Sr2AgAuO4 [No. 12], biaxial ε∥ = +1%, (100) plane / LDA / atomic volume: 15.0 Å^3/atom
Cs2Rb2BeAsP [No. 160] / r2SCAN / atomic volume: 39.9 Å^3/atom
Zr2Nb2Pd [I4/mmm] / BLYP / atomic volume: 20.1 Å^3/atom
LiSc2NbO6 [R3], +3% biaxial strain in the (0001) plane / HSE06 / atomic volume: 12.1 Å^3/atom
Pb6HgTe7 [I4/mmm] / GFN1-xTB (tight binding) / atomic volume: 29.8 Å^3/atom
RuCo2Ag [P3m1], at 3 GPa / PBEsol / atomic volume: 12.6 Å^3/atom
Ba2AlTaO6 [Fm-3m], at 10 GPa / r2SCAN / atomic volume: 12.1 Å^3/atom
WTiC2 [P31m] / PET-OMat-S (machine-learned potential) / atomic volume: 11.3 Å^3/atom